1. AlZn5 (P63/mmc, #194): r2SCAN+rVV10 formation energy 0.03 eV atom⁻¹